- rhombohedral CuPbI3 [R-3, rhombohedral]: r2SCAN+rVV10 calculated minimum vertical gap between the valence and conduction bands 2.30 eV
- Ca2La3Fe3O12 [P1]: r2SCAN calculated minimum vertical gap between the valence and conduction bands 0.58 eV
- monoclinic TaGdBa2Se6 [P21/c, monoclinic]: PBE calculated minimum vertical gap between the valence and conduction bands 0.67 eV
- tetragonal Lu2Ba3O5Cl2 [I4/mmm, tetragonal]: HSE06+D3 calculated minimum vertical gap between the valence and conduction bands 5.11 eV, density 6.68 g/cc, decomposition energy ΔE_d (compound minus competing phases) -9 meV atom⁻¹